Calculated properties

Q: What does hybrid DFT (HSE06) give for Ga2Al3P5 [Cm]?
A: The calculated bandgap energy is 2.29 eV.

Q: What does hybrid DFT (HSE06) give for neutral Al(i) in Ca2Zn4AlGe3 [P-4m2, #115] (40-site supercell)?
A: The mean density of states in a window of roughly ±0.4 eV centred on E_F is 0.169 states/eV per atom.

Task: estimate the DFT (LDA) result for the TlSe-type InGaSe2 (100) surface (4.1 Å thin film).
Answer: E_vac − E_VBM 5.35 eV

Task: estimate the hybrid DFT (HSE06) result for neutral v(O) (next to 1 Mo) in Sr4MoVO8 [Cmmm, #65] (pure-element reservoirs, 28-atom supercell) (remark: doubtful: it includes the strain energy of another functional's geometry).
Answer: formation enthalpy 5.48 eV

Task: estimate the hybrid DFT (HSE06) result for a thin (110)-oriented layer of ZrTaC (~9 Å thick, indexed on the ordered crystal's axes).
Answer: mean density of states in a window of roughly ±0.2 eV centred on E_F 0.473 states/eV per atom

Q: What does hybrid DFT (HSE06) give for Cr(Si) in wurtzite-stannite copper zinc silicon selenide (sublattice concentration 1/4)?
A: The calculated largest spacing between adjacent energy levels near the Fermi level is 0.728 eV, the calculated energy gap between occupied and unoccupied states is 0.567 eV, the total spin moment per cell is 2 Bohr magnetons and the maximum spin magnetic moment on a single atom is 2.812 Bohr magnetons.
Experimentally, undoped Cu2ZnSiSe4 (wurtz-stannite, Pmn21) has a band gap of 2.2 eV (indirect, E parallel to c, extrapolated to 0 K).

Task: estimate the hybrid DFT (HSE06) result for KCrSeTe [R3m, #160].
Answer: calculated bandgap energy 1.09 eV

Q: What does DFT (r2SCAN) give for TiNi3Zn2 [P4/mmm, #123]?
A: The atomic volume is 12.1 A^3/atom.

Q: What does HISS give for the (010) surface of MgCN2 [Pnma] (4.9 Å film)?
A: The calculated bandgap energy is 4.86 eV.

Q: What does DFT (r2SCAN) give for CrNiP [Pnma, #62] (remark: not the ground state)?
A: The mean density of states in a window of roughly ±0.4 eV centred on E_F is 0.264 states/eV per atom, the spin polarisation of the electronic states near the Fermi level is 34.41 % and the maximum spin magnetic moment on a single atom is 2.967 Bohr magnetons.

Q: What does DFT (PBEsol) give for the Y5Te (110) surface [P4/mmm, #123] (5.4 Å thin film)?
A: The WF is 3.14 eV.

Q: What does DFT (r2SCAN) give for Bi(Au) in NiAs-type AuSn (sublattice concentration 1/16)?
A: The mean density of states in a window of roughly ±0.4 eV centred on E_F is 0.374 states/eV per atom.